First-principles data

1. Ca2 Ga2 O2 Se3 (P-3m1, No. 164): r²SCAN+rVV10 V<sub>zz</sub> at the Ca nucleus 1.59 ×10²¹ V/m², asymmetry parameter of the electric field gradient at Ca 0.00, Ca quadrupolar coupling magnitude 1.57 MHz, highest nuclear quadrupole resonance frequency of calcium 0.337 MHz, V<sub>zz</sub> at the Ga nucleus -11.3 ×10²¹ V/m², asymmetry parameter of the electric field gradient at Ga 0.00
2. BiCu2Te3 (Cc): r²SCAN+rVV10 V<sub>zz</sub> at the Bi nucleus -9.59 ×10²¹ V/m², asymmetry parameter of the electric field gradient at Bi 0.57, Bi quadrupolar coupling magnitude 97.8 MHz, highest nuclear quadrupole resonance frequency of bismuth 15.9 MHz